Calculated properties

crystal & symmetry & method & energy of mixing from FeNi3 and FePt3 in the Pm-3m structure [meV/atom] \\
\hline
FeNi2Pt & P4/mmm, no. 123 & PET-OMat-S (machine-learned potential) & -46.17 \\